* YAgO2 (R-3m): r²SCAN C33 265.8 GPa, C44 9.39 GPa, νH 0.378
* S1 Tl2 (#164), fixed Tl2Se cell: r²SCAN C33 9.94 GPa, C44 10.74 GPa, νH 0.260, polycrystalline longitudinal sound velocity 1.694 km/s, transverse acoustic velocity vT in polycrystalline form 0.965 km/s, Debye temperature derived from elastic moduli 99.30 K
* N1 Zr1 (#189), fixed ZrO cell: PBEsol C33 456.2 GPa, C44 127.6 GPa, νH 0.329, polycrystalline longitudinal sound velocity 7.147 km/s, transverse acoustic velocity vT in polycrystalline form 3.611 km/s, Debye temperature derived from elastic moduli 517.9 K; vs measured: unstrained N1 Zr1 (B1, Fm-3m): Debye temperature = 515 K (calorimetric, computed per mole of metal atoms only, low-temperature specific heat); unstrained N1 Zr1 (Fm-3m): Poisson's ratio = 0.25
* Ba1 Ni1 Pb3 (#107), fixed BaPdPb3 cell: PBEsol C33 63.00 GPa, C44 16.67 GPa, νH 0.283, polycrystalline longitudinal sound velocity 2.640 km/s, transverse acoustic velocity vT in polycrystalline form 1.452 km/s, Debye temperature derived from elastic moduli 156.6 K
* Mo3 Ni2 Ru3 (#99), fixed W3Mo3Ni2 cell: HSE06 C33 310.2 GPa, C44 119.7 GPa, νH 0.263, polycrystalline longitudinal sound velocity 5.770 km/s, transverse acoustic velocity vT in polycrystalline form 3.274 km/s, Debye temperature derived from elastic moduli 446.8 K
* Ga2 Ni2 Pb1 (#194), fixed Pt2PbGa2 cell: r²SCAN C33 59.68 GPa, C44 36.72 GPa, νH 0.234, polycrystalline longitudinal sound velocity 2.978 km/s, transverse acoustic velocity vT in polycrystalline form 1.756 km/s, Debye temperature derived from elastic moduli 215.5 K
* F6 Li2 Nb1 (#162): r²SCAN C33 118.0 GPa, C44 46.45 GPa, νH 0.290, polycrystalline longitudinal sound velocity 5.364 km/s, transverse acoustic velocity vT in polycrystalline form 2.919 km/s, Debye temperature derived from elastic moduli 440.1 K
* MoPd3 (P63/mmc): HSE06 C33 394.9 GPa, C44 68.48 GPa, νH 0.336, polycrystalline longitudinal sound velocity 5.399 km/s, transverse acoustic velocity vT in polycrystalline form 2.683 km/s, Debye temperature derived from elastic moduli 365.8 K
* Al2 C2 Nb3 W1 (#156): HSE12s C33 326.5 GPa, C44 164.6 GPa, νH 0.233, polycrystalline longitudinal sound velocity 6.879 km/s, transverse acoustic velocity vT in polycrystalline form 4.061 km/s, Debye temperature derived from elastic moduli 555.9 K
* As1 N5 Sc6 (#157): r²SCAN C33 126.2 GPa, C44 62.50 GPa, νH 0.353, polycrystalline longitudinal sound velocity 7.006 km/s, transverse acoustic velocity vT in polycrystalline form 3.335 km/s, Debye temperature derived from elastic moduli 445.0 K
* Al4 Co3 Ir1 (#123): r²SCAN C33 372.8 GPa, C44 153.5 GPa, νH 0.239, polycrystalline longitudinal sound velocity 6.823 km/s, transverse acoustic velocity vT in polycrystalline form 3.996 km/s, Debye temperature derived from elastic moduli 578.7 K
* B1 Ga1 In2 P4 (#121): PBEsol C33 142.6 GPa, C44 60.70 GPa, νH 0.267, Vickers hardness (empirical model) 7.228 GPa, polycrystalline longitudinal sound velocity 5.774 km/s, transverse acoustic velocity vT in polycrystalline form 3.255 km/s
* Ru2Co2Ag (I4mm): r²SCAN (remark: doubtful) C33 217.6 GPa, C44 112.6 GPa, νH 0.237, polycrystalline longitudinal sound velocity 3.992 km/s, transverse acoustic velocity vT in polycrystalline form 2.344 km/s, Debye temperature derived from elastic moduli 326.2 K
* Bi3 Cl1 O4 (#123): PBEsol C33 86.85 GPa, C44 17.68 GPa, νH 0.305, polycrystalline longitudinal sound velocity 3.613 km/s, transverse acoustic velocity vT in polycrystalline form 1.913 km/s, Debye temperature derived from elastic moduli 246.9 K
* Cd3SnS3Se (P4/mmm): PBEsol C33 137.4 GPa, C44 25.49 GPa, νH 0.304, polycrystalline longitudinal sound velocity 4.409 km/s, transverse acoustic velocity vT in polycrystalline form 2.341 km/s, Debye temperature derived from elastic moduli 281.2 K
* Cd1 Mg1 Se2 (#160): PBEsol C33 78.51 GPa, C44 13.31 GPa, νH 0.362, polycrystalline longitudinal sound velocity 3.950 km/s, transverse acoustic velocity vT in polycrystalline form 1.837 km/s, Debye temperature derived from elastic moduli 204.8 K